| Crystal | Symmetry | Case | Theory | Mean surface energy γ [J/m²] | Isotropic part of the mean tensile surface stress [N/m] |
|---|---|---|---|---|---|
| Ba4Sb2Se11Si(010) slab | Cmc21 | top layer Se, then Se and, on the other side, top layer Si, then 2 Se and Se | r2SCAN+rVV10 | 0.49 | 0.5 |
| In3Sn(100) slab | P4/mmm | top layer 2 In, then InSn and, on the other side, top layer InSn, then 2 In | r²SCAN | 0.37 | 1.1 |
| CoNi7Si8(01-1) slab | P-1 | top layer Si, then Ni, Ni, Si, Ni, Si, Si and Ni and, on the other side, top layer Ni, then Si, Si and Ni | r²SCAN | 2.05 | 2.2 |
| N8NbTi7(111) slab | Fm-3m | top layer a half layer of Ti, then 4 N | r²SCAN | 3.13 | -0.4 |
| Ta4AlGeC2 | P-6m2 | (10-11) surface, ending in Ta over C and, on the other side, ending in Ge over Ta and C | r²SCAN | 2.32 | 2.3 |
| Mn5SiTi6(001) slab | Pmmn | top layer 2 Ti, then 2 Mn and, on the other side, top layer Mn, then Ti2Si | r²SCAN | 1.89 | 0.0 |
| EuSi6 | Cmcm | (001) surface, ending in Si over Si and Si and, on the other side, ending in Eu over Si | r²SCAN | 0.92 | 1.9 |
| V8Zn(110) slab | I4/mmm | top layer 3 V, then 3 V and, on the other side, top layer V2Zn, then 3 V | r²SCAN | 2.25 | 0.4 |
| C15 Co2Ta(111) slab | Fd-3m | top layer Ta, then Co and, on the other side, top layer 3 Co, then Ta | r²SCAN | 2.98 | 3.4 |
| Sc4O4S3 | Amm2 | (102) surface, ending in half a plane of S over O | r²SCAN | 1.05 | 1.8 |
| ordered HgTe0.8S0.2(10-11) slab | R3m | top layer a half layer of Hg, then Te, Hg and Te and, on the other side, top layer a half layer of Hg, then Te, Hg and S | r2SCAN+rVV10 | 0.32 | 0.1 |
| AgNi4Zr(110) slab | F-43m | top layer 2 Ni, then ZrNi2Ag and, on the other side, top layer ZrNi2Ag, then 2 Ni | r²SCAN | 2.37 | 1.6 |